Simulation summary

Calculations on In2Pd (space group Fm-3m, cubic) with LAK yield a near-Fermi-level density of states (DOS, window half-width ≈ 0.2 eV) of 0.391 states/eV per atom and an average electron speed at the Fermi level of 11.63 10⁵ m/s. Calculations on Ba2SrV2O8 (space group R-3m) with r2SCAN meta-GGA yield a lowest optical-branch frequency at the BZ center (negative for an imaginary mode) of -46.52 cm^-1, a direction-averaged optical dielectric constant of 3.652, a static refractive index n(0) averaged over directions of 1.911 and a refractive index difference n_e − n_o of 0.027. With DFT-LDA, we obtain for SnSi3 (space group Cmcm, orthorhombic) (-1% biaxial strain in the (001) plane) a near-Fermi-level density of states (DOS, window half-width ≈ 0.2 eV) of 0.103 states/eV per atom, an E_strained − E_unstrained of 2.084 meV atom⁻¹ and a mean in-plane stress (negative in compression) of -1.569 GPa. Calculations on HgPdYGe2 (space group I-4m2, tetragonal) with DFT (PBEsol) yield a compression modulus of 102 GPa. Calculations on Ga2InBP4 (space group R3m, rhombohedral) (on the lattice of InGa2BAs4) with DFT (PBEsol) (remark: doubtful: the gap is so narrow that the bands may be crossed or inverted) yield a calculated direct band gap of 0.068 eV. With DFT (PBEsol), we obtain for RbK2P (space group Fm-3m) (remark: doubtful) a direction-averaged optical dielectric constant of 6.442 and a static refractive index n(0) averaged over directions of 2.538. Calculations on Co2RuZrC (space group P4/mmm, tetragonal) with r2SCAN meta-GGA yield an a-axis lattice constant of 3.843 Å, a c lattice constant of 4.041 Å, a ρ_calc of 8.967 g/cc, an average nearest-neighbour interatomic distance of 2.100 Å and an average nearest-neighbor distance around Zr (CN = 12) of 2.764 Å. With r2SCAN meta-GGA, we obtain for Al2SbAs (space group P-4m2) (2 + 2 superlattice) a ΔH_f of -0.42 eV per atom.